DFT results

## TiNb2B4 (Immm)
r2SCAN results
phonon-limited resistivity at 300 K: 9.6 μΩ cm